Crystal & Symmetry & Theory & Result \\
\hline
CoZnH3 & Pm-3m & r2SCAN linear response & width of the magnon spectrum calculated by linear response 763 meV; linear-response Curie–Weiss temperature Θ$_{CW}$ -1339 K; magnon velocity from linear response 211.6 km s⁻¹ \\
CaAl2Si2-type BaMg2As2 & P-3m1 & DFT (r2SCAN) & D$_{calc}$ 4.13 g cm⁻³; energy relative to the most stable decomposition products -123 meV atom⁻¹; cohesive energy 3.39 eV per atom \\